Computed values

Ni2PtAl2Ge(110) surface (P4/mmm, No. 123)
functional: r²SCAN
remark: on (110), nearest to Ni and Pt
energy of H2's fragments side by side in r2SCAN: 0.07 eV

Li3Rh4AgCd4Sn4(110) surface (P-43m, No. 215)
functional: r²SCAN
remark: on the LiRhCdSn side of (110), next to Rh
energy of H2's fragments side by side in r2SCAN: -0.57 eV

Th5Be4Ga2Ge2Si3 (P-6m2), (0001) surface
functional: r²SCAN
remark: on (0001), next to Ga
energy of H2's fragments side by side in r2SCAN: 0.03 eV

YPdSb(10-12) surface (P6_3mc, No. 186)
functional: r²SCAN
remark: on the Sb side of (10−12), next to Pd and Y
energy of H2's fragments side by side in r2SCAN: -0.47 eV

Pr3Tb3Al2Br6(010) surface (Fmmm, No. 69)
functional: r²SCAN
remark: on the PrTb3Al2Br2 side of (010), nearest to Al
energy of H2's fragments side by side in r2SCAN: -0.75 eV

Ni2Cu2Zn3Sn(110) surface (I-42d, No. 122)
functional: r²SCAN
remark: on (110), next to Cu, Ni and Zn
energy of H2's fragments side by side in r2SCAN: -0.51 eV

In2Hf3S6(0001) surface (P-31m, No. 162)
functional: r²SCAN
remark: on (0001), next to In
energy of H2's fragments side by side in r2SCAN: 0.85 eV

CaReO4(110) surface (Cmcm, No. 63)
functional: r²SCAN
remark: on (110), next to O and Re
energy of H2's fragments side by side in r2SCAN: -0.08 eV

La2MnHfO6 (P21/c), (010) surface
functional: r²SCAN
remark: on (010), next to La, Mn and O
energy of H2's fragments side by side in r2SCAN: -0.32 eV

BaCdOTe(11-20) surface (R3m, No. 160)
functional: r²SCAN
remark: on (11−20), next to Cd and O
energy of H2's fragments side by side in r2SCAN: -0.55 eV

Mg8TiHg7 (R3m), (01-12) surface
functional: r²SCAN
remark: on the Mg3TiHg4 side of (01−12), next to Mg and Ti
energy of H2's fragments side by side in r2SCAN: -0.09 eV